DFT results

Formula & Space group & Case & Method & Remark & Result \\
\hline
FeHf2Si2 & Immm & - & TM & - & DOS near E$_{F}$ (about ±0.2 eV) 0.614 states/eV per atom \\
C$_{4}$H$_{2}$N$_{2}$S$_{4}$ & P2$_{1}$/c, No. 14 & external pressure of 4.5 GPa & rVV10 & - & lattice constant a 3.893 Å; lattice constant b 11.22 Å; lattice parameter c 6.817 Å; calculated density 2.358 g/cm3; average nearest-neighbour interatomic distance 1.363 Å; average distance from the S site to the atoms in its nearest-neighbour shell 1.679 Å \\
CsSbTe$_{2}$ & R3m, No. 160 & +3.6% [0001]/[11$\bar{2}$0] shear strain & HSE06 & doubtful & m$_{h}$* (harmonic average over directions) 1.268 m_0 \\
CrCu$_{3}$ & I4/mmm, No. 139 & - & mBEEF & - & cell volume per atom 12.3 A^3/atom \\